Calculated properties

[r2SCAN+rVV10 with HSE06 band edges] cubic ZnS(111)B/β-BaO2H2(001) stack, fit 2: valence band offset (ZnS relative to BaO2H2) = 1.68 eV, conduction band offset (ZnS relative to BaO2H2) = -1.39 eV
[r2SCAN+rVV10 with HSE06 band edges] rhombohedral MgAl2Se4(0001)/scheelite-type CaZnF4(112) stack: valence band offset (MgAl2Se4 relative to CaZnF4) = 4.72 eV, conduction band offset (MgAl2Se4 relative to CaZnF4) = -1.15 eV